crystal & symmetry & case & theory & remark & result \\
\hline
AlLa3CaS7 & #173 & - & HSE06 & - & calculated band gap 3.43 eV \\
Ga8Ir3Tb3 & #71 & neutral V_Ga center & r2SCAN & 4f moments left out & change of the net moment by a vacancy 0.00 μB \\
Zn8TeSe7 & F-43m & - & HSE06 & - & calculated band gap 2.06 eV \\
RuIn8Cd7Cs8F48 & #8 & - & PBE0 & the magnetic order is undecided & net moment 0.06 μB/atom \\
Hf3Ni5 & Cmcm & (011) surface, no spin & r2SCAN & - & work function 4.13 eV \\
Ba2PO3N & Pnma & - & r2SCANh & - & calculated least direct gap 4.83 eV; calculated band gap with spin-orbit coupling 4.83 eV; density 5.46 g/cm³; energy above competing phases -71 meV/atom \\
Hf4C3As & #194 & - & r2SCAN & - & volume 14.1 Å³/atom \\
Cu2BaO2 & #141 & - & the study of doping limits (r2SCAN, against HSE06's band edges) & - & n-type doping limit below the conduction-band bottom 0.95 eV \\